{"compound": "AlNb6Ru2", "space_group": "C2/m", "method": "r²SCAN", "ρλ figure of merit along the worst transport axis [×10⁻¹⁶ Ω m²]": 19.6}
{"compound": "Ca3Mg4Pt4", "space_group": "Immm", "method": "r²SCAN", "ρλ figure of merit along the worst transport axis [×10⁻¹⁶ Ω m²]": 36.1}
{"compound": "CuMoP2", "space_group": "P6_3/mmc", "method": "r²SCAN", "ρλ figure of merit along the worst transport axis [×10⁻¹⁶ Ω m²]": 22.1}
{"compound": "AgSe5Y6", "space_group": "C2/m", "method": "r²SCAN", "ρλ figure of merit along the worst transport axis [×10⁻¹⁶ Ω m²]": 40.7}